DFT results

At the EV93 level, the SrO$_2$ (1 0 0) surface (Cmcm, orthorhombic) (5.2 Å thick film) shows a theoretical min. direct gap of 1.817 eV.
According to DFT (r2SCAN), SrPtAuAl$_5$ (Imm2, orthorhombic) has a cell parameter a of 4.140 Å, a b of 7.411 Å, a length of lattice vector c of 10.03 Å, a density ρ of 6.631 g/cm3, a nearest-neighbor distance averaged over all atoms of 2.590 Å and a min. internuclear distance of 2.392 Å.
At the hybrid DFT (HSE06) level, Ga$_2$Al$_{10}$AsP$_7$Sb$_4$ (Cm, monoclinic) shows a theoretical energy gap of 0.15 eV.
According to DFT (r2SCAN), a neutral Va$_{Sc}$ center in Sc$_2$Co$_3$Si (P6$_3$/mmc, hexagonal) (supercell of 36 atoms) has a mean density of states in a window of roughly ±0.4 eV centred on E$_F$ of 1.014 states/eV per atom.
At the DFT-PBEsol level, the (100) surface of Nb5W4 (I4/mmm) (9.7 Å film) shows a specific surface energy of 3.92 J m-2.
According to DFT-PBEsol, a S$_{Se}$ center (site 2 of 5) in a sheet of ordered W$_{0.4}$Mo$_{0.6}$Se$_2$ (1 in every 20 substituted) has a theoretical widest gap in the density of states around E$_F$ of 1.585 eV and a theoretical energy separation between the highest filled and lowest empty states of 1.585 eV.
At the DFT-PBEsol level, Ru substituting for Rh in CrRh2Sn (P4/mmm) (1 in 16) shows a mean density of states in a window of roughly ±0.4 eV centred on E$_F$ of 0.767 states/eV per atom, a spin polarization near E$_F$ of 56.21 %, a net magnetic moment of the simulation cell (spin only) of 27.55 μ_B and a maximum atom-resolved spin moment of 3.149 μ_B.
At the DFT-PBEsol level, Ru$_5$Co$_7$ (P-6m2, hexagonal) (remark: doubtful) shows a mean density of states in a window of roughly ±0.4 eV centred on E$_F$ of 1.066 states/eV per atom, a spin polarization near E$_F$ of -16.48 %, a Hill shear modulus of 142.5 GPa, a Hill-averaged Young's modulus of 363.2 GPa, a stiffness matrix element C11 of 480.6 GPa and a stiffness matrix element C12 of 186.5 GPa.